Computed values

Within r²SCAN+SOC, a Ta_Hf center in monoclinic HfGe2 (hafnium digermanide) (C2/c) (sublattice concentration 1/10) is found to have a density of electronic states g(E) within roughly 0.4 eV on either side of the Fermi level of 0.316 states/eV per atom.

tetragonal Co3Pd(100) (I4/mmm) (3.6-Å-thick slab) was studied in TM (remark: doubtful: it includes the strain energy of another functional's geometry), where its γ_surf equals 2.5 J/m2.

Within mBEEF, a Cu_i^0 center in monoclinic KHO (P21/c) (24-atom supercell, elemental reference states) (remark: doubtful: it includes the strain energy of another functional's geometry) is found to have an energy of formation of 3.8 eV.

The (001) surface of CaInF6 (Fm-3m) (12.9 Å film) was studied in LDA, where its density of electronic states g(E) within roughly 0.2 eV on either side of the Fermi level equals 1.869 states/eV per atom.

A V_Co^0 center (site 1 of 2) in orthorhombic Fe11Co2Pt2Ni (Pmm2) (32 atoms per supercell) was studied in r²SCAN, where its density of electronic states g(E) within roughly 0.4 eV on either side of the Fermi level equals 0.617 states/eV per atom, its spin polarisation of the electronic states near the Fermi level equals -55.60 %, its total spin magnetic moment of the cell equals 74.35 Bohr magnetons and its max. atomic spin moment ms equals 3.235 Bohr magnetons.

Within HSE, N substituting for O (next to 1 B and 1 P) in BaBPO5 (P3121) (1 in 15) is found to have a lattice parameter a of 7.158 Å, a cell length c of 7.019 Å, an average of the 2 shortest interatomic distances from the doping site of 1.594 Å and a volume change per atom of 0.985 %.

Within rev-vdW-DF2, orthorhombic ordered Zr0.4Ti0.6C (Immm) is found to have a density of electronic states g(E) within roughly 0.4 eV on either side of the Fermi level of 0.167 states/eV per atom.

Br substituting for S in ZrS (P4/nmm) (1 in 16) was studied in vdW-DF-cx, where its density of electronic states g(E) within roughly 0.4 eV on either side of the Fermi level equals 0.593 states/eV per atom.

Within LDA, a Ge_Al center (next to 4 Ag and 8 Al) in tetragonal NiAgAl3 (I4mm) (sublattice concentration 1/15) is found to have a density of electronic states g(E) within roughly 0.4 eV on either side of the Fermi level of 0.403 states/eV per atom.

cubic LaYCu2 (Fm-3m) was studied in PET-OMat-S (machine-learned potential), where its shear modulus (VRH average) equals 21.53 GPa, its Hill-averaged Young's modulus equals 57.73 GPa, its C11 equals 91.00 GPa, its C12 equals 45.19 GPa, its C44 equals 20.65 GPa and its Hill-averaged Poisson ratio equals 0.341.

monoclinic Y2Au2ZnHg2 (Cm) was studied in HSE12, where its computed band gap equals 0.0 eV.

An isolated sheet of InCrS3 was studied in r²SCAN, where its ionization energy equals 6.6 eV.

monoclinic Hf2PtAu(100) (P21/m) (10.2-Å-thick slab) was studied in HSE, where its computed band gap equals 0.0 eV.

Within GGA-PBEsol, Au substituting for Cu in NiCuAl2 (Fm-3m) (1 in 8) is found to have an energy of substitution of 0.2 eV.

orthorhombic Sr3Zn11 (Immm) was studied in MS-PBEl, where its density of electronic states g(E) within roughly 0.4 eV on either side of the Fermi level equals 0.389 states/eV per atom.

Sc substituting for Ba in BaTiO3 (P21/m) (1 in 6) was studied in GGA-PBEsol, where its energy of substitution equals 0.4 eV.